Calculated properties

Mg at the (10-13)[1-210] symmetric tilt grain boundary in hcp Ru, one solute atom per 0.67 nm²
functional: RPBE
remark: the same calculation in r2SCAN missed its lab check
segregation energy at the most stable site, relative to a substitutional site in bulk Ru (negative = favorable segregation): -0.64 eV